compound & symmetry & system & theory & remark & result & experimental value \\
\hline
La4Al2O9(001) & #14 & - & r2SCAN & - & surface energy 1.1 J/m² & - \\
Fe3Pt & #71 & - & phonons alone in PBEsol, with the spins held in order, at 300 K & - & phonon-limited resistivity at 300 K 4.17 μΩ cm; phonon-limited mean free path of electrons at 300 K 41.1 nm & - \\
ZnGa2GeN4 & #121 & temperature: 300 & Boltzmann equation in r2SCAN & - & mean lattice thermal conductivity at 300 K by the Boltzmann equation in r2SCAN 85.96 W/(m K); lattice thermal conductivity in r2SCAN at 300 K in the worst direction 85.0 W/(m K); ratio of the best direction's lattice thermal conductivity to the worst's at 300 K by the Boltzmann equation in r2SCAN 1.05; mean width of the phonons, as a share of their frequency, at 300 K by the Boltzmann equation in r2SCAN 0.39 %; share of the lattice thermal conductivity that is tunnelling between modes at 300 K by the Boltzmann equation in r2SCAN 0.22 % & - \\
Ti2WB4 & #44 & - & r2SCAN & - & volume 10 Å³ per atom & - \\
TaIrSi & #62 & - & r2SCAN & - & net moment 0.0 μB per atom & - \\
HgIn2Se2 & #166 & - & r2SCAN+rVV10 & - & energy of formation -0.4 eV per atom & - \\
MoO3 & #19 & - & HSE06 & - & energy of formation -1.8 eV per atom & MoO3 (Pnma): formation enthalpy -1.913 eV/atom (291 K) \\
columbite-type NiV2O6(011) & - & - & r2SCAN+U & - & surface energy 0.8 J/m² & - \\
AgPbBi3Te3 & Pm-3m & (221) surface & r2SCAN+rVV10 & perhaps lowered by a distortion & surface energy 0.4 J/m² & - \\
Pr2Fe2O3Te2 & #139 & - & r2SCAN & - & volume 19 Å³ per atom & - \\
(NH4)3Pb3BiTe4F4 & R3m & - & HSE06 with spin-orbit coupling & - & overall share of the conduction edge's spins on one axis in HSE06 50 %; valley splitting of the valence edge in HSE06 0.000 meV; excess of the least direct gap over the band gap with spin-orbit coupling in HSE06 0.00 eV & - \\
RhSbSe & #61 & wavelength: 980, thickness: 1000, diameter: 20, bias: 1, gap: HSE06, bands: hse06 & HSE06, with r2SCAN's spin-orbit correction & - & calculated band gap in the photodiode 1.07 eV & - \\
BaSrPdO3 & Fddd & (001) surface & r2SCAN+rVV10 & - & ionization potential 2.7 eV & - \\
Nb5Si3 & I4/mcm & - & r2SCAN & - & root-mean-square Fermi velocity 3.39 10⁵ m/s; plasma frequency along a 3.06 eV; plasma frequency along b 3.06 eV; plasma frequency along c 2.84 eV & - \\
TlBiSe2(0001) & #166 & - & r2SCAN+rVV10 & - & surface energy 0.3 J/m² & - \\
LiInSb4 & #62 & - & HSE06 & - & calculated band gap 0.7 eV & - \\
CuMg2Se6 & #58 & - & r2SCAN+rVV10 & - & volume 22 Å³ per atom & - \\
BiCuO2 & #11 & temperature: 300 & Boltzmann equation in PET-MAD, on a structure that the potential relaxed and DFT didn't & - & mean lattice thermal conductivity at 300 K by the Boltzmann equation in a learned potential 4.60 W/(m K); lattice thermal conductivity in its best direction at 300 K by the Boltzmann equation in a learned potential 6.04 W/(m K); lattice thermal conductivity in its worst direction at 300 K by the Boltzmann equation in a learned potential 3.02 W/(m K); ratio of the best direction's lattice thermal conductivity to the worst's at 300 K by the Boltzmann equation in a learned potential 2.00; mean lattice thermal conductivity with one isotope of each element at 300 K by the Boltzmann equation in a learned potential 4.61 W/(m K); mean width of the phonons, as a share of their frequency, at 300 K by the Boltzmann equation in a learned potential 3.52 % & - \\
YHg2 & P6/mmm & - & r2SCAN & - & shear modulus 35 GPa; Young's modulus 91 GPa & - \\
NiSiO3 & #148 & - & r2SCAN+U & - & largest atomic moment 1.69 μB; magnetisation 0.00 T; lead of parallel spins over the best other order -3 meV per magnetic atom & - \\
LaInTe & #129 & - & r2SCAN+rVV10 & - & shear modulus 23 GPa; Young's modulus 61 GPa & - \\
LaAuSn & #216 & - & r2SCAN & - & volume 28 Å³ per atom & - \\
Mo3O7F2 & C2 & - & r2SCAN & - & shear modulus 91 GPa; Young's modulus 235 GPa & - \\
Ta2CoNi4 & #12 & - & PBEsol & - & density 12.78 g/cm³; energy above competing phases 32 meV/atom; states at Fermi level 0.45 per eV per atom & - \\
NbSI2 & #1 & - & r2SCAN+D4 & - & shear modulus 15 GPa; Young's modulus 36 GPa & - \\
RbK3Hg4Sb4Te10Se2 & Pm & temperature: 300 & r2SCAN & - & lattice thermal conductivity in its best direction at 300 K by the Boltzmann equation in r2SCAN 0.28 W/(m K); mean lattice thermal conductivity with one isotope of each element at 300 K by the Boltzmann equation in r2SCAN 0.24 W/(m K); share of the heat-carrying phonons' scattering that is by four-phonon collisions at 300 K by the Boltzmann equation in r2SCAN 19.1 %; free path beyond which half of the heat is carried at 300 K by the Boltzmann equation in r2SCAN 15.7 nm; lattice thermal conductivity along a at 300 K by the Boltzmann equation in r2SCAN 0.20 W/(m K); lattice thermal conductivity along b at 300 K by the Boltzmann equation in r2SCAN 0.28 W/(m K) & - \\
Ti5WO13 & #2 & - & HSE06 & - & electronic permittivity 5.66; lowest optical vibration at Γ 56 cm⁻¹; highest vibration at Γ, with the longitudinal shift 1008 cm⁻¹ & - \\
NaSbTe2 & Fd-3m & - & r2SCAN+rVV10 & - & energy of formation -0.5 eV per atom & - \\
AlVO4 & #2 & - & r2SCAN+U & - & calculated band gap 3.5 eV & - \\
CsK8Br & #156 & - & optB86b-vdW & - & density 1.32 g/cm³; energy above competing phases 32 meV/atom; states at Fermi level 0.66 per eV per atom & - \\
VO2F & #63 & - & r2SCAN+U, of the electrons alone, at long wavelengths & - & birefringence 0.761; refractive index 1.956 & - \\
HfTa2O6 & #136 & - & r2SCAN & - & electronic permittivity by r2SCAN 9.93 & - \\